Calculated properties

Q: What does r2SCAN give for Cr substituting for Zn (CrZn) (site 3 of 3) in 6H-SZn (1 in 18)?
A: The computed widest gap in the density of states around EF is 1.190 eV and the computed gap between the highest occupied and lowest unoccupied levels is 0.000 eV.
Experimentally, undoped SZn (6H, P63mc) has a band gap of 3.84 eV.

Q: What does N12 give for Cs2SrMgBr6 (Fm-3m)?
A: The computed widest gap in the density of states around EF is 4.027 eV and the computed gap between the highest occupied and lowest unoccupied levels is 4.027 eV.